First-principles data

Task: estimate the DFT (LDA) result for an Ir_Rh center in Rh₃W (P6₃/mmc) (sublattice concentration 1/18) (remark: doubtful: the average over energy may be far from the value at the Fermi level itself, and can even change the other way).
Answer: DOS near EF (about ±0.4 eV) 0.711 states/eV per atom

Q: What does DFT (r2SCAN) give for CoNi₂Pt₃ (C2/m) (remark: doubtful: the cells may be in different spin or electronic states, so their differences needn't come from the stated change)?
A: The DOS near EF (about ±0.4 eV) is 0.960 states/eV per atom and the spin polarization near EF is -61.69 %.

Task: estimate the r2SCAN+SOC result for a Ca_Ti center in B11 AuTi (P4/nmm) (sublattice concentration 1/16).
Answer: DOS near EF (about ±0.4 eV) 0.651 states/eV per atom

Q: What does DFT (PBEsol) give for CdLa₆Ru₆Zn₂ (Immm)?
A: The DOS near EF (about ±0.4 eV) is 0.794 states/eV per atom and the energy relative to the composition-weighted average of La₂Ru₂Zn and La₂Ru₂Cd in their Immm forms is 5.383 meV per atom.

Q: What does DFT (PBEsol) give for AgAu₃LaLi₃ (Cm)?
A: The DOS near EF (about ±0.4 eV) is 0.392 states/eV per atom and the energy relative to the composition-weighted average of Li₃LaAg₄ and Li₃LaAu₄ in their R3̄m forms is -25.01 meV per atom.

Task: estimate the OFR2 result for a Ti_In× center in C₂InSnTi₄ (P6̄m2) (cell size N_atoms = 32).
Answer: DOS near EF (about ±0.4 eV) 0.549 states/eV per atom

Task: estimate the DFT (r2SCAN) result for an Al_Mg center in Ag₃AuMg (C2/c) (sublattice concentration 1/6).
Answer: DOS near EF (about ±0.4 eV) 0.268 states/eV per atom

Task: estimate the hybrid DFT (HSE06) result for an As_In center in indium bismuthide (P4/nmm) (sublattice concentration 1/16).
Answer: DOS near EF (about ±0.4 eV) 0.299 states/eV per atom